amorphous InGaZnO4 of low density (4.75 g/cm³), Zn atom (bonded to 4 O; 3.77 Å from the defect) at interstitial H (charge +1; as a hydroxyl; nearest metals In at 2.6 Å, In at 2.7 Å, Zn at 3.0 Å, Zn at 3.6 Å and Zn at 3.8 Å) by r2SCAN (remark: not checked against measurements; a learned potential made the glass; without the cell's charged background, about 0.2 eV higher per unit of positive charge; with the core hole its sign may differ) -> Zn 1s BE shift (initial state only) vs. mean Zn BE of the defect-free film -0.26 eV, initial-state Zn 1s core-level shift (CLS) from the same atom's binding energy in the pristine structure 0.08 eV